DFT results

## ZrTi$_3$N$_4$O$_2$ (No. 8)
hybrid DFT (HSE06) results
theoretical band-gap energy: 1.38 eV

## RbZnAlBr$_6$ (No. 149)
hybrid DFT (HSE06) results
theoretical band-gap energy: 4.65 eV